DFT results

## a stack of MoSe2, MoSe2 and WSe2 (bottom to top) in AbA BcB AbA stacking, sites lettered from the bottom, anions in capitals, strained to a common lattice
r²SCAN+rVV10 results
remark: not checked against measurements
perpendicular separation of neighbouring atomic planes across the gap between layers 1 and 2 from the bottom: 3.248 Å
perpendicular separation of neighbouring atomic planes across the gap between layers 2 and 3 from the bottom: 3.258 Å

## a 4-layer stack of InSe in AbbA BccB CbbC BaaB stacking, sites lettered from the bottom, anions in capitals
r²SCAN+rVV10 results
perpendicular separation of neighbouring atomic planes across the gap between layers 1 and 2 from the bottom: 3.120 Å
perpendicular separation of neighbouring atomic planes across the gap between layers 2 and 3 from the bottom: 3.161 Å
perpendicular separation of neighbouring atomic planes across the gap between layers 3 and 4 from the bottom: 3.120 Å

## AbA/BcB/AbA/CaC/AbA-stacked 5-layer MoS2, site order: bottom to top, uppercase = anion
rev-vdW-DF2 results
remark: not checked against measurements
perpendicular separation of neighbouring atomic planes across the gap between layers 1 and 2 from the bottom: 3.018 Å
perpendicular separation of neighbouring atomic planes across the gap between layers 2 and 3 from the bottom: 3.017 Å
perpendicular separation of neighbouring atomic planes across the gap between layers 3 and 4 from the bottom: 3.018 Å
perpendicular separation of neighbouring atomic planes across the gap between layers 4 and 5 from the bottom: 3.020 Å

## 3-layer stack of BN in Ab Bc Cb stacking, site order: bottom to top, uppercase = anion
r²SCAN+rVV10 results
perpendicular separation of neighbouring atomic planes across the gap between layers 1 and 2 from the bottom: 3.280 Å
perpendicular separation of neighbouring atomic planes across the gap between layers 2 and 3 from the bottom: 3.291 Å